Rb2HgGeSe4 [I-4], (100) surface, 15.5 Å film by PBEsol → specific surface energy 0.17 J/m²
WAl [Fd-3m], (110) surface, 8.8 Å film by HSE06 (remark: doubtful: it includes the strain energy of another functional's geometry) → specific surface energy 2.41 J/m²
Cr2W3V3 [#71], (010)-oriented surface, 6.4 Å thick by r2SCAN → specific surface energy 3.36 J/m²
Cu9Ag [#12], (100)-oriented surface, 8.1 Å thick by PET-MAD-S 1.6 (machine-learned potential) → specific surface energy 1.84 J/m²
Ir2Hf2Ca [#139], (100)-oriented surface, 4.4 Å thick by vdW-DF-cx (remark: doubtful: it includes the strain energy of another functional's geometry) → specific surface energy 1.90 J/m²
AuCuSn2 [P-3m1], (10-10) surface, 11.0 Å film by LDA (remark: doubtful: it includes the strain energy of another functional's geometry) → specific surface energy 1.05 J/m²
Mo2W3Nb [#74], (110)-oriented surface, 8.1 Å thick by PET-OMat-S (machine-learned potential) → specific surface energy 3.31 J/m²
P4N6O [#58], (010)-oriented surface, 3.4 Å thick by HSE06 → specific surface energy 1.40 J/m²
TlCO2H [Pnna], (001) surface, 8.7 Å film by r²SCAN+SOC (remark: doubtful: it includes the strain energy of another functional's geometry) → specific surface energy 0.24 J/m²
Cd2Pb4Se5Te [#164], (10-10)-oriented surface, 11.0 Å thick by HSE06 → specific surface energy 0.33 J/m²
yttrium sesquiselenide [#167], (10-11)-oriented surface, 11.7 Å thick by PBEsol → specific surface energy 0.84 J/m²
MgSc2Ir [Fm-3m], (110) surface, 4.7 Å film by r2SCAN → specific surface energy 1.23 J/m²
Al4CuAg [#156], (11-20)-oriented surface, 7.1 Å thick by SevenNet-l3i5 (machine-learned potential) → specific surface energy 0.90 J/m²
Pb3SSeTe [#12], (100)-oriented surface, 13.0 Å thick by HSE06 → specific surface energy 0.22 J/m²
zirconium(IV) sulfide [#227], (001)-oriented surface, 12.9 Å thick by rev-vdW-DF2 (remark: doubtful: it includes the strain energy of another functional's geometry) → specific surface energy 0.65 J/m²
RhKTe2 [#160], (11-20)-oriented surface, 10.2 Å thick by SevenNet-l3i5 (machine-learned potential) → specific surface energy 0.35 J/m²
RuZn3 [I4/mmm], (100) surface, 7.4 Å film by PBEsol → specific surface energy 1.91 J/m²
GaFe4Hf5 [#123], (101)-oriented surface, 9.2 Å thick by PET-OMat-S (machine-learned potential) → specific surface energy 2.17 J/m²
Cr2W3 [#123], (110)-oriented surface, 4.3 Å thick by r2SCAN → specific surface energy 3.33 J/m²
Pd5Pt [#187], (11-20)-oriented surface, 5.4 Å thick by r²SCAN+SOC (remark: doubtful: it includes the strain energy of another functional's geometry) → specific surface energy 1.85 J/m²
Ca5SrO6 [#12], (010)-oriented surface, 15.4 Å thick by r2SCAN → specific surface energy 1.75 J/m²
CuRh2Mg3 [#123], (101)-oriented surface, 11.9 Å thick by PET-OMAD-S (machine-learned potential) → specific surface energy 1.68 J/m²
Al2Ta2Hf [#127], (101)-oriented surface, 10.8 Å thick by rMS-RPBEl (remark: doubtful: it includes the strain energy of another functional's geometry) → specific surface energy 2.28 J/m²
ordered Ba0.75Ca0.25 [#123], (110)-oriented surface, 13.5 Å thick by PBEsol → specific surface energy 0.39 J/m²
Ga2InBAs4 [#160], (11-20)-oriented surface, 7.8 Å thick by HSE03 (remark: doubtful: it includes the strain energy of another functional's geometry) → specific surface energy 0.36 J/m²
CdScCsBr6 [#149], (11-20)-oriented surface, 10.5 Å thick by r2SCAN (remark: doubtful: it includes the strain energy of another functional's geometry) → specific surface energy 0.18 J/m²
orthorhombic TlO4Cl [Pnma], (001) surface, 3.7 Å film by LDA (remark: doubtful: it includes the strain energy of another functional's geometry) → specific surface energy 0.17 J/m²
InGa3PAs3 [R3m], (11-20) surface, 8.1 Å film by SOGGA (remark: doubtful: it includes the strain energy of another functional's geometry) → specific surface energy 0.63 J/m²
CaMgAu4In2 [R-3m], (11-20) surface, 9.5 Å film by PBEsol → specific surface energy 0.78 J/m²
Rh4MoZr5 [#123], (110)-oriented surface, 9.3 Å thick by rMS-RPBEl (remark: doubtful: it includes the strain energy of another functional's geometry) → specific surface energy 1.68 J/m²
TaCo4Al3 [I4/mmm], (100) surface, 6.1 Å film by HSE06 (remark: doubtful: it includes the strain energy of another functional's geometry) → specific surface energy 2.17 J/m²
RbO3 [P21/c], (001) surface, 11.2 Å film by HSE06 (remark: doubtful: it includes the strain energy of another functional's geometry) → specific surface energy -0.07 J/m²